Task: estimate the MACE-MPA-0 (machine-learned potential) result for orthorhombic Ti-Ta-Cr compound TiTaCr (Imma, #74) (remark: without LO-TO splitting).
Answer: maximum zone-center phonon frequency (no LO-TO splitting) 248 cm^-1